First-principles data

We ran r2SCAN on an O atom (bonded to 3 In and 1 Ga; 3.53 Å from the defect) at interstitial H (charge -1; as H on metal; nearest metals Ga at 1.5 Å, Ga at 2.6 Å, Ga at 2.9 Å, In at 2.9 Å and Ga at 3.0 Å) in amorphous InGaO_x (In/Ga = 1/1) (remark: not checked against measurements; a learned potential made the glass; usually not the lowest form at this charge; includes a lasting rearrangement of the glass; without the cell's charged background, about 0.2 eV higher per unit of positive charge; with the core hole its sign may differ) and found that its initial-state ΔBE(O 1s) vs. the O mean in the defect-free film is 0.05 eV and its initial-state ΔBE(O 1s) vs. the same atom without the defect is 0.05 eV.